According to rev-vdW-DF2, the reaction SiI* → I* + Si* on Si-terminated C54-TiSi2(111) (remark: the saddle is mainly another motion than the bond's breaking) has a TS Si···I distance (bond cleavage) of 2.59 Å, a ν_imag of the transition state (magnitude, slab frozen) of 26 cm⁻¹, a net Bader charge of the adsorbate at the transition state of -0.39 e and a ZPE difference between transition state and initial state of -0.01 eV. At the harmonic transition-state theory on RPBE//rev-vdW-DF2 level, CO(ads) → C(ads) + O(ads) on CoSi(100) with Co/Si termination shows a log10 of the forward rate constant in s⁻¹ at 200 °C of -19.7, a log10 of the forward rate constant in s⁻¹ at 300 °C of -14.1, a log10 of the forward rate constant in s⁻¹ at 400 °C of -10.3 and a log10 γ at 300 °C, γ = reaction probability per gas-surface collision of -15.4. At the DFT (r2SCAN) level, interstitial Ir in monoclinic HfO2 (P21/c) (in its lowest form at each charge) (remark: not checked against measurements) shows an Ω_rel for q = +2 with EF at the valence-band maximum of 10.6 Å³ and a V_rel (q = +2, EF = CBM) of 12.3 Å³. At the optB88-vdW//r2SCAN+rVV10 level, the reaction O-[C3H9Si]* + GaMe3 → O-GaMe2* + [C3H9Si]Me (GaMe3 = trimethylgallium) at a full inhibitor layer of (dimethylamino)trimethylsilane (bound by SiMe3(NMe2) + H* → SiC3H9* + C2H7N; 2.7 per nm²), less one molecule per cell, on amorphous Al2O3 film surface with an areal OH density of 7.2/nm² (1.11 nm² of surface per supercell) (remark: not checked against measurements; an unconfirmed saddle; one patch of a glass that a learned potential made; the slab has a lower form) shows a ΔETS (vs. separated reactants) of 0.94 eV and an energy barrier with respect to the adsorbed state of 2.26 eV. At the HSE06 on r2SCAN geometries level, an O atom (bonded to 1 In and 2 Ga; 2.85 Å from the defect) at an O vacancy (charge +2; the missing O was bonded to 1 In and 2 Ga; nearest metals In at 1.9 Å, Ga at 2.0 Å, Ga at 2.1 Å, In at 3.3 Å and In at 3.4 Å) in In-Ga-O in the amorphous phase (In:Ga at. ratio 1:2) (remark: such values missed their lab check; a learned potential made the glass; includes a lasting rearrangement of the glass) shows a ¹⁷O quadrupolar coupling constant C_Q of 5.92 MHz. At the hybrid DFT (HSE06) level, an O vacancy near the interface of monoclinic HfO2(001) on amorphous SiO2 (0.8 Å into the monoclinic HfO2 from interface 2, at a site bonded to 2 Hf) (remark: one site in one model; this method missed its lab check) shows a trap level Et(+2/+1) above EV of monoclinic HfO2 of 3.65 eV, a (+2/+1) defect level below EC of monoclinic HfO2 of 2.03 eV, a thermodynamic charge-state transition energy (+2/+1) measured from the valence band top of amorphous SiO2 of 4.26 eV, a conduction band minimum of amorphous SiO2 minus the (+2/+1) charge transition level of 3.21 eV, a trap level Et(+1/0) above EV of monoclinic HfO2 of 4.20 eV and a (+1/0) defect level below EC of monoclinic HfO2 of 1.48 eV. According to CCSD(T)//PBE0-D3(BJ), the gas-phase reaction AlMeF2 → AlMeF + F (remark: not checked against measurements) has a bond dissociation enthalpy, ΔH_298 of 663.9 kJ/mol. At the RPBE//rev-vdW-DF2 level, the formation of surface-bound AlCl2 and acac fragments from Al(acac)Cl2 adsorbed on the Al/Sc-terminated (111) facet of Al3Sc (acac: acetylacetonate) (remark: this method puts whole depositions too far uphill) shows a reaction energy E_rxn, non-interacting separate adsorbates of -0.03 eV. According to rev-vdW-DF2 on r2SCAN+rVV10 geometries, one CO molecule on free-standing monolayer h-BN with a ten-atom hole (two fused rings) whose 8 rim atoms each carry one H (the relaxed defect's two sides differ, and one is called the upper) (remark: r2SCAN+rVV10 missed its lab check on the few such cases measured) has an adsorption energy (in its physisorption well on the upper side, negative if bound) of -0.130 eV. According to r2SCAN+rVV10, monoclinic HfO2, space group P21/c, doped with europium (12.5% of cation sites) and containing 3.12% compensating oxygen vacancies (fully relaxed Hf28Eu4O62 supercell, one special quasi-random structure) has a volumetric mass density of 9.728 g/cm³ and an ω_eff of the polar phonons of 331 cm⁻¹. According to a collision-limit estimate on r2SCAN-D4//PBE0-D3(BJ) with Lindemann falloff, the gas-phase reaction Si(CH3)3(OH) → Si(CH3)2(OH) + CH3 (remark: not checked against measurements) has a log10 of an upper bound on the rate constant in s⁻¹ at 300 °C, in 100 Pa of N2 of -14.0. According to PBE0-D3(BJ), the gas-phase reaction InCl3(PMe3) → InCl3 + PMe3 (remark: this method missed its lab check) has a bond dissociation enthalpy, ΔH_298 of 149.2 kJ/mol and an entropy of reaction at 298 K and 1 bar of 147 J/(mol K). According to hybrid DFT (HSE06), Mg on C's site in C (Fd-3m) (charge 0, spin 1, about C3v symmetry, nucleus: C with 3 C at 1.49 Å and 1 Mg at 1.83 Å, 3.02 Å from the atom with the most spin) has a ¹³C Fermi contact term a of -3.38 MHz, a dipolar part of the ¹³C hyperfine interaction, (A∥ − A_iso)/2 of 0.01 MHz, a site spin magnetisation (Voronoi-cell integration) of -0.001 electrons, a spin-up minus spin-down s occupation in the atom's PAW sphere of -0.001 electrons and an integrated p spin density inside the atomic PAW sphere of -0.001 electrons. According to rev-vdW-DF2 on r2SCAN+rVV10 geometries, the reaction Si-O + NH3 → Si-NH2 + H-O of one molecule with one Si-O bond in Si2N2O glass (mean of representative bonds, n = 3) (remark: barely checked against measurements; a learned potential made the glass; probably about 0.2 eV too low, to judge by coupled cluster on molecules; at some sites the attacked bond doesn't fully break; at some sites a higher saddle may lie on the way) has a transition-state energy relative to the gas-phase molecule and pristine glass of 2.85 eV. At the r2SCAN + Boltzmann transport with a constant mean free path level, YAlGe (Cmcm, No. 63) (DFT-r2SCAN optimised structure, a0 < c0 < b0) (remark: not checked against measurements) shows a transverse orbital magnetoresistance Δρ/ρ at Bλ = 100 T nm (averaged over three axes) of 1.6 %, a transverse orbital magnetoresistance Δρ/ρ at Bλ = 1000 T nm (averaged over three axes) of 39 %, a longitudinal orbital magnetoresistance Δρ/ρ at Bℓ = 100 T nm, averaged over three axes of 0.57 % and a longitudinal orbital magnetoresistance Δρ/ρ at Bℓ = 1000 T nm, averaged over three axes of 15 %. At the DFT (PBEsol) level, a 4-atom Mo cluster on bare TiN(111), ending in Ti (lowest flat-lying form) (remark: includes a change of the slab's own moment; the slab's magnetism may be an artefact) shows a minimum Mo–Mo distance within the cluster of 2.33 Å, a distance to the nearest surface Ti atom of 2.56 Å, a qB(cluster) of -1.94 e, a μ_spin(cluster), Hirshfeld of 0.0 Bohr magnetons and a binding energy of the cluster to the surface, relative to the free cluster in the same frozen geometry (positive if bound) of 13.47 eV. According to DD-PBE0, hydrogen interstitial defect in a-Ga-Zn-O, Ga/Zn = 1/1 (structure 6, 162 atoms per cell) (remark: a learned potential made the glass; not checked against measurements) has a (+1/-1) transition level below the conduction band minimum (most stable site for each charge state, hydride only for charge -1) of 0.08 eV and an energy of the conduction band minimum relative to the (+1/-1) transition level, between each charge state's most favourable site of 0.18 eV. According to rev-vdW-DF2 on r2SCAN+rVV10 geometries, single Hf atom on a freestanding h-BN monolayer with a tetravacancy made by removing one boron atom and its three nearest neighbours (remark: the same calculation in r2SCAN+rVV10 missed its lab check) has a maximum binding energy over all sites, relative to the free atom (positive = bound) of 3.57 eV and an energy change from an adatom on the pristine sheet to the most stable site of -2.80 eV. According to DFT (PBEsol), randomly placed Ru vacancies in RuSi (Pm-3m) (11.8 per 100 lattice sites, or 24% of the Ru sites) has a typical Ru–Ru nearest-neighbor distance of 2.85 Å, a typical separation of Ru from its nearest Si neighbour of 2.43 Å and a typical Si–Si nearest-neighbor distance of 2.72 Å. At the PBE0-D3(BJ) on r2SCAN+rVV10 geometries level, one N2 molecule in a-C:H with a hydrogen content of 36 at.% (simulation cell C96H54) (single-cell bottleneck, center-to-nearest-atom distance 1.81 Å in the pristine glass, closest approach 1.89 Å between N and H) (remark: not checked against measurements; the glass is a bond-switching model; for the intact gas, which may also react with the glass) shows an activation energy for permeation, from the gas phase to the top of the easiest path through the glass of 1.19 eV and a migration energy Em (deepest site to the peak of the lowest-barrier path across the glass) of 1.45 eV. According to hybrid DFT (HSE06), a native silicon interstitial in beta-silicon nitride (charge -1, spin 1/2, about Cs symmetry, nucleus: N with 3 Si at 1.70 to 1.83 Å, 2.85 Å from the atom with the most spin, mean of 2 alike) has a ¹⁴N principal hyperfine coupling constant (smallest in magnitude) of 3.78 MHz, a ¹⁴N principal hyperfine coupling constant (middle by magnitude) of 3.91 MHz, a ¹⁴N hyperfine A-tensor eigenvalue with the largest absolute value of 10.5 MHz and a core polarisation term of the ¹⁴N isotropic HFCC of -2.02 MHz. According to r2SCAN-D4/SMD//B3LYP-D4, hydrolytic Si–N scission by the acid H3O⁺(aq) in a Si(NH2)3-NHSiH3 cluster representing silicon nitride (3 additional explicit H₂O, etchant at 1 mol L⁻¹, associative reaction path) (remark: this method missed its lab check; the change with temperature is unreliable; probably overstates the barrier, as another protonated group would leave first; another path, with a much lower barrier, may be taken instead; ωB97M-V's Si-N barriers are far below those from measured etch rates) has a common logarithm of the transition-state theory (TST) rate per bond per second in 1 molar etchant at 80 °C of 4.8 and a common logarithm of the transition-state theory (TST) rate per bond per second in 1 molar etchant at 160 °C of 6.3. According to RPBE-D3//r2SCAN+rVV10, CO on the 2×1 reconstructed Si(100) surface terminated by one F per dimer atom (coverage 0.85 per nm², reacted: its C on 2 Si, inserted into a surface bond, and in the surface 1 Si-Si bond opened) (remark: not checked against measurements; other products may be lower) has a reactive adsorption energy from the gas (negative if exothermic) of -0.26 eV. At the HSE06 on r2SCAN geometries level, an O atom (bonded to 4 In; to 3 In without the defect; 3.85 Å from the defect) at interstitial H (charge +1; as a hydroxyl; nearest metals In at 2.5 Å, In at 2.7 Å, Zn at 2.7 Å, In at 2.9 Å and In at 3.1 Å) in amorphous InGaZnO_x (In/Ga/Zn molar ratio 10/1/1) (remark: such values missed their lab check; a learned potential made the glass) shows a ¹⁷O quadrupolar coupling constant C_Q of 4.83 MHz. According to DFT (PBEsol), interstitial H in a stack of amorphous HfO2 and amorphous SiO2 between TiN(001) electrodes with 1.7 more O per nm² (1.0 Å from the electrode's outer plane at interface 1 (with the amorphous HfO2), 8.6×10¹³ per cm²) (remark: one site in one model; its own relaxation would lower it; not checked against measurements) has a formation energy with EF at the electrode Fermi level, relative to H2 molecules of 0.12 eV. At the LAK on r2SCAN geometries level, an O atom (bonded to 3 In and 1 Zn at 2.00 to 2.23 Å) in amorphous InGaZnO_x (In/Ga/Zn molar ratio 4/2/3) (quenched sample no. 5, free of defects) (remark: such values missed their lab check; a learned potential made the glass; the sign means little, as η is near 1) shows a ¹⁷O quadrupolar coupling constant C_Q of -2.29 MHz. According to DFT (r2SCAN), a carbon interstitial defect in alpha-gallium nitride (remark: this charge state isn't settled) has a QTAIM charge of the C atom with the defect in the 0 charge state of -0.24 e. According to r2SCAN+rVV10//rev-vdW-DF2, cyclo[C(CH2CH3)(SiH)CHCHCHCH]/CoSi2(111) adsorption system (Si-terminated surface) (remark: the same calculation in rev-vdW-DF2 missed its lab check) has an energy of formation from CH4(g), SiH4(g) and H2(g) of 6.57 eV. At the r2SCAN+rVV10 on rescaled rev-vdW-DF2 geometries level, H at a subsurface interstitial site of Si-terminated tetragonal MoSi2(112) (H in its lowest-energy position at 2.15–4.3 Å depth, 1.2 atoms nm⁻²) (remark: the same calculation in rev-vdW-DF2 missed its lab check on pure metals) shows an E_abs(H) vs. ½ H2(g) (exothermic if < 0) of 0.96 eV and a ΔE vs. H(ads) of 1.60 eV. According to r2SCAN+rVV10, the antipolar Pbca phase of ZrO2 with 6.25% Ti substitution on the cation sublattice (in-plane cell vectors of the polar phase's (111) plane scaled by -1% biaxial strain, own orientation of lowest energy, one special quasi-random Zr30Ti2O64 cell) has a Bader charge of Ti (average) of 2.36 e, a Bader charge of Zr (average) of 2.69 e and a Bader charge of O (average) of -1.33 e. At the DFT (r2SCAN) level, the germanium-nitrogen pair (Ge_Al–N_i) in wurtzite aluminum nitride (P6_3mc, No. 186) (most favourable atomic arrangement for each defect charge) (remark: not checked against measurements) shows a charge-state transition level (+/0) referenced to the VBM of 1.37 eV, a shift per unit pressure of the (+1/0) defect level measured from the valence band edge, ET − EV of -8 meV/GPa and a pressure coefficient of EC − ε(+1/0) of 50 meV/GPa. At the LC-ωPBE-D3(BJ)/SMD//B3LYP-D4 level, the aqueous etch step in which H2O, aided by the H2PO4⁻ ion, breaks the Si-O bond of the SiO2 model cluster Si(OH)2F-OSi(OH)3 (3 extra explicit H2O, [etchant] = 1 M, associative alternative to the lowest pathway found) (remark: this method missed its lab check) shows a ΔG‡ at 25 °C (maximum rise in G from the reactants or any prior minimum) of 61.2 kJ/mol.